{"compound": "V₂AlAs₃", "space_group": "I4/mmm", "method": "r2SCAN+rVV10", "net moment [μB per atom]": 0.0}
{"compound": "K₅HfO₃N", "space_group": "Pbca", "method": "r2SCAN+rVV10", "net moment [μB per atom]": 0.0}
{"compound": "Fe₂WO₆", "space_group": "Cc", "method": "r2SCAN+U", "net moment [μB per atom]": 0.0}
{"compound": "Ca₂RhO₄", "space_group": "I4/mmm", "method": "r²SCAN", "remark": "the magnetic order is undecided", "net moment [μB per atom]": 0.2}
{"compound": "Mn₄ZnGa", "space_group": "P3m1", "method": "r²SCAN", "remark": "the magnetic order is undecided", "net moment [μB per atom]": 1.2}
{"compound": "Nb₂Mn₃Fe", "space_group": "P6₃/mmc", "method": "r²SCAN", "net moment [μB per atom]": 0.0}
{"compound": "BiCuO₃", "space_group": "Fd3̄m", "method": "r2SCAN+U", "net moment [μB per atom]": 0.0}
{"compound": "Fe4Ge3F24", "space_group": "R-3", "method": "r2SCAN+U+rVV10", "net moment [μB per atom]": 0.3}